Calculated properties

gadolinium aluminate perovskite in Pnma, No. 62 by r2SCAN, with a whole hole -> X-ray absorption cross section at the first maximum of the oxygen K edge in the full-core-hole approximation 0.944 Mb, position of the lowest-energy peak in the oxygen K-edge X-ray absorption spectrum calculated with a full 1s core hole 535.43 eV, O K-edge energy at the first inflection point (full core hole) 532.4 eV, O K-edge XANES main peak position with a full core hole 541.8 eV